Calculated properties

Ca2CdP2 (Cmc21); r2SCAN; crystallographic density Dx 3.56 g/cm³; E_compound − E_competing phases -49 meV per atom; cohesive energy 3.49 eV atom⁻¹
Tl2NiMnO6 (R3); r2SCAN+U (remark: the magnetic order is undecided); largest local moment 2.69 Bohr magnetons; net magnetization 0.10 T; FM stabilisation energy against the most favourable competing order -6 meV per magnetic atom
AcICl2 (P21/m), temperature: 300; Boltzmann equation in PET-MAD, on a structure that the potential relaxed and DFT didn't; isotropic average of the lattice thermal conductivity κl at 300 K from MLP-based BTE calculations 1.28 W m⁻¹ K⁻¹; lattice thermal conductivity along the most conductive direction at 300 K from the Boltzmann transport equation with a machine-learned potential 1.93 W m⁻¹ K⁻¹; κL along the lowest-κ direction at 300 K (MLIP, BTE) 0.83 W m⁻¹ K⁻¹; lattice thermal conductivity anisotropy ratio κ_max/κ_min at 300 K (BTE, machine-learned potential) 2.33; average lattice thermal conductivity without isotope scattering at 300 K from the Boltzmann transport equation with a machine-learned interatomic potential 1.29 W m⁻¹ K⁻¹; mode-averaged relative phonon linewidth ⟨Γ/ω⟩ (MLFF + BTE, 300 K) 2.5 %
sulfurous anhydride (Aea2); r2SCAN+rVV10; magnetic moment per atom 0.00 μ_B/atom
Hf4H3 (R-3m); r2SCAN; E_form -0.34 eV atom⁻¹
Rb2BiCl3F2 (Pm); r2SCAN+rVV10; crystallographic density Dx 4.28 g/cm³; cohesive energy 3.46 eV atom⁻¹
Hg2SO3F2 (Pm); r2SCAN+D4; E_form -1.33 eV atom⁻¹
K3PdF5 (Pnma); r2SCAN+rVV10; crystallographic density Dx 3.31 g/cm³; E_compound − E_competing phases 14 meV per atom; cohesive energy 3.81 eV atom⁻¹
PtCdBi (F-43m); PBEsol; bulk resistivity at room temperature 12.0 uOhm cm
ScZr3Cd4 (I4/mmm); r2SCAN; E_form -0.16 eV atom⁻¹
thallium monochloride (Cmcm); r2SCAN+rVV10; layer exfoliation energy 20.9 meV/Å^2
Ba2B3S6I (R32); HSE06 (remark: without LO-TO splitting); highest phonon wavenumber at q = 0 (without LO–TO splitting) 956 cm-1
AgCdPS4 (I-4); r2SCAN+rVV10; maximum eigenvalue of the hole effective-mass tensor 1.151 m₀; vertical energy spacing from the valence band edge to the next band below 0.31 eV
rocksalt yttrium monoselenide; PBEsol; crystallographic density Dx 6.05 g/cm³; electronic density of states at the Fermi level N(EF) 0.50 per eV per atom
vacancy-ordered double perovskite Cs2SnBr6 (Fm-3m); r2SCAN+rVV10 with independent particles and r2SCAN+rVV10's gap, where absorption reaches 1 per μm; optical absorption edge taken at α = 1 μm⁻¹ 2.09 eV
Zr2Se2S (C2/m); r2SCAN, for the best-conducting or the mean polarisation; first plasmon energy Ep (best-conducting or mean polarisation) 19.75 eV